DFT results

Within TASK, ordered Sn0.625Ge0.375O [Pmm2, No. 25] is found to have a calculated widest gap in the density of states around EF of 0.776 eV and a calculated energy gap between occupied and unoccupied states of 0.776 eV.